DFT results

According to r2SCAN+rVV10 with HSE06 band edges, an indium oxybromide/platinum diselenide van der Waals heterostructure (remark: this method failed a lab check: barrier for holes) has a valence band step from InOBr to PtSe$_{2}$ of 2.07 eV.

According to r2SCAN+rVV10 with HSE06 band edges, silicon carbide (110) [F$\bar{4}$3m]/cubic potassium selenide (110), coincidence cell 4 has a valence band step from K$_{2}$Se to SiC of -0.205 eV and a conduction band step from K$_{2}$Se to SiC of -0.942 eV.

At the r2SCAN+rVV10 level, cubic niobium-germanium(100) on tetragonal zinc thiogallate (100) (remark: this method failed a lab check: work of separation) shows an ideal work of separation (W$_{sep}$) of 2.70 J m⁻².

According to r2SCAN+rVV10, P21/c MoO2(10-1) on Fdd2 Sr3P4(010) has a minimum distance across the interface d$_{min}$ of 2.34 Å and an interfacial dipole shift of 1.33 eV.

At the r2SCAN+rVV10 with HSE06 band edges level, tetragonal tribarium silicate (112)/cubic zinc sulfide (110) shows a valence band step from ZnS to Ba$_{3}$SiO$_{5}$ of 1.68 eV and a conduction band step from ZnS to Ba$_{3}$SiO$_{5}$ of 3.21 eV.

According to r2SCAN+rVV10, tetragonal silver indium selenide (110) on cubic cesium tellurium chloride (110) has an ideal work of separation (W$_{sep}$) of 0.276 J m⁻², a minimum distance across the interface d$_{min}$ of 2.47 Å and an interfacial dipole shift of 0.863 eV.

According to r2SCAN+rVV10, L10 platinum manganese (110) on orthorhombic bismuth metasilicate (100) has a minimum distance across the interface d$_{min}$ of 1.83 Å and an interfacial dipole shift of 1.07 eV.

At the r2SCAN+rVV10 level, C2/c LiTa3O8(010) on R-3m B(01-12) shows an ideal work of separation (W$_{sep}$) of 2.29 J m⁻², a minimum distance across the interface d$_{min}$ of 1.43 Å and an interfacial dipole shift of 0.243 eV.

At the r2SCAN+rVV10 level, Pm-3m TiIr3(110) on I-42d CuGaSe2(110) (remark: this method failed a lab check: work of separation) shows an ideal work of separation (W$_{sep}$) of 2.51 J m⁻².

According to r2SCAN+rVV10 with HSE06 band edges, monolayer MoTe2 on Rh(110) (remark: this method failed a lab check: a barrier's change between two contacts, against spectra) has an n-type barrier height of 0.758 eV and a p-type barrier height of 0.618 eV.

According to HSE06 with spin–orbit coupling, InAs/Al0.25Ga0.75Sb on GaSb(110) has a conduction band step from InAs to Al$_{0.25}$Ga$_{0.75}$Sb of 1.13 eV, a valence band step from Al$_{0.25}$Ga$_{0.75}$Sb to InAs of -0.497 eV, a calculated band gap E$_{g}$ of InAs of 0.253 eV and a calculated band gap E$_{g}$ of Al$_{0.25}$Ga$_{0.75}$Sb of 0.886 eV.

According to r2SCAN+rVV10 with HSE06 band edges, tin(100) on β-gallia-structured gallium oxide (010) has an n-type barrier height of 0.908 eV.

At the r2SCAN+rVV10 with HSE06 band edges level, Ia-3 Gd2O3(110) on P-4m2 CdZnTe2(112) [zincblende (110)] (remark: 4f levels left out) shows a valence band step from CdZnTe$_{2}$ to Gd$_{2}$O$_{3}$ of -2.12 eV and a conduction band step from CdZnTe$_{2}$ to Gd$_{2}$O$_{3}$ of 1.75 eV.

According to r2SCAN+rVV10 with HSE06 band edges, a W$_{0.25}$Mo$_{0.75}$Te$_{2}$/MoTeS van der Waals heterostructure has a conduction band step from MoTeS to W0.25Mo0.75Te2 of 0.920 eV.

According to r2SCAN+rVV10, Fm-3m TiN(100) on 4H SiC(10-10) has a minimum distance across the interface d$_{min}$ of 1.80 Å and an interfacial dipole shift of -2.09 eV.

According to r2SCAN+rVV10, cubic SrPd$_{2}$(111) on L12 trinickel silicide (111) has an ideal work of separation (W$_{sep}$) of 2.37 J m⁻², a minimum distance across the interface d$_{min}$ of 2.41 Å and a work function difference (SrPd$_{2}$ minus Ni$_{3}$Si) of -2.32 eV.

According to r2SCAN+rVV10, orthorhombic strontium pyrotantalate (010) on tetragonal Si$_{3}$Ge(112) [diamond structure (110)] has an ideal work of separation (W$_{sep}$) of 1.16 J m⁻², a minimum distance across the interface d$_{min}$ of 1.75 Å and an interfacial dipole shift of -2.49 eV.

At the r2SCAN+rVV10 with HSE06 band edges level, β-YSF(0001)/hexagonal Al$_{5}$C$_{3}$N(0001) shows a valence band step from Al$_{5}$C$_{3}$N to YSF of -1.93 eV and a conduction band step from Al$_{5}$C$_{3}$N to YSF of -0.698 eV.

According to r2SCAN+rVV10, Fm-3m SrO(100) on F-43m BN(110), fit 2 has an ideal work of separation (W$_{sep}$) of 1.14 J m⁻², a minimum distance across the interface d$_{min}$ of 1.44 Å and an interfacial dipole shift of -2.38 eV.

According to r2SCAN+rVV10 with HSE06 band edges, hexagonal potassium arsenide (10$\bar{1}$0)/tetragonal copper indium diselenide (103) has a valence band step from CuInSe$_{2}$ to K$_{3}$As of 0.510 eV and a conduction band step from CuInSe$_{2}$ to K$_{3}$As of 0.497 eV.

According to r2SCAN with HSE06 band edges, PdIn on cadmium telluride (001) (remark: this method failed a lab check: a barrier's change between two contacts on one III–V crystal; this method failed a lab check: a barrier's change between two nitrides or other such compounds on Si or Ge) has an n-type barrier height of 0.387 eV and a p-type barrier height of 0.856 eV.

At the r2SCAN+rVV10 level, tetragonal Ti$_{5}$Se$_{4}$(100) on zinc-blende zinc telluride (110) (remark: this method failed a lab check: work of separation) shows an ideal work of separation (W$_{sep}$) of 0.267 J m⁻².

At the r2SCAN+rVV10 level, I4/mmm KrF2(101) on P3221 SiO2(10-10) shows a minimum distance across the interface d$_{min}$ of 1.57 Å.

According to r2SCAN+rVV10, cubic gallium arsenide (100) on c-BN(100) has an ideal work of separation (W$_{sep}$) of 2.17 J m⁻², a minimum distance across the interface d$_{min}$ of 1.89 Å and an interfacial dipole shift of -1.28 eV.

At the r2SCAN+rVV10 with HSE06 band edges level, P-3m1 CaI2(0001) on R-3m KNdTe2(0001) (remark: 4f levels left out) shows a valence band step from KNdTe$_{2}$ to CaI$_{2}$ of -4.10 eV and a conduction band step from KNdTe$_{2}$ to CaI$_{2}$ of -1.41 eV.

At the r2SCAN+rVV10 level, a MoTeSe/WSSe van der Waals heterostructure shows an interface binding energy of 17.6 meV/Å², an interlayer distance d of 3.53 Å and a dipole-induced potential step at the interface of 0.0627 eV.

At the a dielectric-dependent hybrid with spin–orbit coupling level, the β-Al$_{1.25}$In$_{0.25}$Ga$_{0.5}$O$_{3}$–β-Ga$_{1.25}$Al$_{0.75}$O$_{3}$ heterointerface, (001) orientation, at the in-plane lattice constant of β-Ga$_{2}$O$_{3}$ shows a conduction band step from β-Al1.25In0.25Ga0.5O3 to β-Ga1.25Al0.75O3 of -0.0152 eV, a calculated band gap E$_{g}$ of β-Al$_{1.25}$In$_{0.25}$Ga$_{0.5}$O$_{3}$ of 5.92 eV and a calculated band gap E$_{g}$ of β-Ga1.25Al0.75O3 of 5.71 eV.

At the r²SCAN level, Nb$_{3}$Ti on an alumina substrate (remark: a learned potential made the glass) shows a Φ$_{m}$,vac (separated metal slab) of 3.73 eV and a rigid work of separation of 3.38 J m⁻².

At the r2SCAN+rVV10 level, rhombohedral KLaTe$_{2}$(11$\bar{2}$0) on trigonal silica(10$\bar{1}$1), coincidence cell 3 shows a minimum distance across the interface d$_{min}$ of 2.24 Å.

According to r2SCAN+rVV10, rhombohedral MgB$_{9}$N(0001) on tetragonal tin dioxide (101) has an ideal work of separation (W$_{sep}$) of 3.09 J m⁻², a minimum distance across the interface d$_{min}$ of 1.40 Å and an interfacial dipole shift of -1.02 eV.

According to r2SCAN+rVV10, R-3m Sr3P2O8(0001) on R-3c LaAlO3(0001) has an ideal work of separation (W$_{sep}$) of 1.18 J m⁻², a minimum distance across the interface d$_{min}$ of 2.35 Å and an interfacial dipole shift of -1.28 eV.

At the r2SCAN+rVV10 with HSE06 band edges level, olivine-type beryllium aluminate (101)/orthorhombic zinc silicon nitride (010) shows a valence band step from ZnSiN$_{2}$ to BeAl$_{2}$O$_{4}$ of -1.36 eV and a conduction band step from ZnSiN$_{2}$ to BeAl$_{2}$O$_{4}$ of 2.17 eV.